crystal & symmetry & theory & modulus of rigidity (G) [GPa] & Young's modulus E [GPa] \\
\hline
trigonal VMg$_2$O$_3$ & P-3m1 & r²SCAN+U & 125 & 303 \\
orthorhombic TiGe & Pnma & r²SCAN+rVV10 & 81 & 203 \\
TaAl2 & Pnma & r²SCAN & 95 & 235 \\
tetragonal SnGaMn$_6$C$_2$ & P4/mmm & r²SCAN & 65 & 161 \\